compound & case & theory & remark & result \\
\hline
thermal ALD of Ir on Ir(111) from Ir(EtCp)(chd), then O2, then H2 & doses: 10 Pa for 2 s then 100 Pa for 10 s then 100 Pa for 10 s, with 5 s purges, chd: 1,3-cyclohexadiene & a mean-field microkinetic model on optB88-vdW//rev-vdW-DF2 (worse than guessing on published processes) & this model missed its lab check; the model has no sink for the precursor's carbon, so any that stays limits growth; etching; that may be false, as this functional puts deposition too far uphill; the outcome rests on a by-product's vapour pressure, which is very unsure; etching may be this functional's error & net Ir growth per cycle (400 °C) -0.34 atoms/nm² \\
isolated slab with 6 metal-atom layers built from bulk ferroelectric Pca21 ZrO$_{2}$ in the (001) orientation & polar c axis, 2 HCl adsorbed on each surface per 27 Å² cell, surfaces labeled by the as-cut polarization & PBEsol on r2SCAN+rVV10 geometries & not checked against measurements; the film left that phase as it relaxed, and what it became depends on the search; rough, as the bare film leaves this phase & energy change from the bare film (per HCl taken up, negative if favorable) -1.491 eV \\
the reaction CH3N(C)CH3* + O* → CH3N(C)CH2* + OH* on W(110) & - & harmonic transition-state theory on optB88-vdW//rev-vdW-DF2 & the same calculation in rev-vdW-DF2 missed its lab check on barriers & log10 of the forward rate constant in s⁻¹ (200 °C, per site at unit coverages) -2.2; log10 of the forward rate constant in s⁻¹ (300 °C, per site at unit coverages) 0.3; log10 of the forward rate constant in s⁻¹ (400 °C, per site at unit coverages) 2.1; log10 of the backward rate constant in s⁻¹ (300 °C, per site at unit coverages) 8.8 \\
amorphous indium-zinc oxide (1:5 In:Zn) & Zn atom (bonded to 4 O and 1 H; to 5 O without the defect; 1.92 Å from the defect) at interstitial H (charge -1; as H on metal; nearest metals Zn at 1.7 Å, Zn at 1.9 Å, In at 2.5 Å, Zn at 2.6 Å and Zn at 2.7 Å) & r²SCAN & such values missed their lab check; a learned potential made the glass; usually not the lowest form at this charge & quadrupole coupling C_Q of ⁶⁷Zn 20.4 MHz; field-gradient asymmetry η 0.58 \\